Calculated properties

KCu3S2 in C2/m by r2SCAN => high-frequency dielectric constant ε_∞ (r2SCAN) 7.18
Li4Cd2SnGeO8 in Pm by r2SCAN => magnetization M 0.00 Bohr magnetons per atom